DFT results

HfO4Zr (Pc, no. 7), W incorporated on the Hf sublattice complexed with a vacant O site (W_Hf–Va_O), polar orthorhombic phase, Hf and Zr in alternate (001) planes, charge 0, spin 1, on the O site with 2 Hf and 2 Zr at a mean 2.19 Å, about C1 symmetry, nucleus: Zr with 6 O at 2.07 to 2.21 Å, 3.33 Å from the atom with the most spin | r2SCAN on HSE06 geometries (remark: hardly checked against measurements for such a metal; the isotropic part lacks core polarization; in a test radical the isotropic part was over 25% off the all-electron value) | axial hyperfine parameter b of ⁹¹Zr (defined by A∥ = a + 2b): 1.09 MHz